DFT results

According to harmonic transition-state theory on RPBE//rev-vdW-DF2, the elementary step Al(CH3)F2* + * → AlF2* + CH3* on Al-terminated NiAl(100) has a log10 of the forward rate constant in s⁻¹ (200 °C) of 5.6, a log10 of the forward rate constant in s⁻¹ (300 °C) of 6.8, a log10 of the forward rate constant in s⁻¹ (400 °C) of 7.6, a log10 of the backward rate constant in s⁻¹ (300 °C, per site at unit coverages) of 7.0 and a log10 of the reaction probability per collision from the gas (300 °C) of 0.0.

At the harmonic transition-state theory on rev-vdW-DF2 level, the reaction Ru(Cp)* + H* → Ru* + CpH* on Al-terminated RuAl(100) (remark: this method missed its lab check on barriers; the saddle is only one stage's, and another may be higher; DFT didn't follow the whole path; the saddle is mainly another motion than the bond's breaking) shows a log10 of the forward rate constant in s⁻¹ (200 °C, per site at unit coverages) of -14.5, a log10 of the forward rate constant in s⁻¹ (300 °C, per site at unit coverages) of -10.0, a log10 of the forward rate constant in s⁻¹ (400 °C, per site at unit coverages) of -6.9 and a log10 of the backward rate constant in s⁻¹ (300 °C, per site at unit coverages) of 4.4.

At the harmonic transition-state theory on RPBE//rev-vdW-DF2 level, *CCCHCHO + *O → *CCCHCO + *OH on Rh(100) shows a log10 of the forward rate constant in s⁻¹ (200 °C, per site at unit coverages) of -1.3, a log10 of the forward rate constant in s⁻¹ (300 °C, per site at unit coverages) of 1.2, a log10 of the forward rate constant in s⁻¹ (400 °C, per site at unit coverages) of 2.9 and a log10 of the backward rate constant in s⁻¹ (300 °C, per site at unit coverages) of -1.5.

At the harmonic transition-state theory on optB88-vdW//rev-vdW-DF2 level, the reaction N2H4* → NH2NH* + H* on Ir(100) (remark: the same calculation in rev-vdW-DF2 missed its lab check on barriers) shows a log10 of the forward rate constant in s⁻¹ (200 °C) of 7.7, a log10 of the forward rate constant in s⁻¹ (300 °C) of 8.7, a log10 of the forward rate constant in s⁻¹ (400 °C) of 9.3, a log10 of the backward rate constant in s⁻¹ (300 °C, per site at unit coverages) of 4.6 and a log10 of the reaction probability per collision from the gas (300 °C) of 0.0.

At the harmonic transition-state theory on optB88-vdW//rev-vdW-DF2 level, NH3(ads) → NH2(ads) + H(ads) on Al/Cu-terminated θ-CuAl2(101) (remark: the same calculation in rev-vdW-DF2 missed its lab check on barriers) shows a log10 of the forward rate constant in s⁻¹ (200 °C) of 4.9, a log10 of the forward rate constant in s⁻¹ (300 °C) of 6.2, a log10 of the forward rate constant in s⁻¹ (400 °C) of 7.2, a log10 of the backward rate constant in s⁻¹ (300 °C, per site at unit coverages) of 2.4 and a log10 of the reaction probability per collision from the gas (300 °C) of -2.6.

At the harmonic transition-state theory on optB88-vdW//rev-vdW-DF2 level, CH3CH2I* → CH3CHI* + H*, Ru(0001), 1.9 chd nm⁻² precoverage (1.59 nm² cell, chd: 1,3-cyclohexadiene) (remark: the same calculation in rev-vdW-DF2 missed its lab check on clean surfaces' barriers; only an estimate, as no saddle converged; further bonds break past the saddle) shows a log10 of the forward rate constant in s⁻¹ (200 °C) of -1.9, a log10 of the forward rate constant in s⁻¹ (300 °C) of 0.7 and a log10 of the forward rate constant in s⁻¹ (400 °C) of 2.6.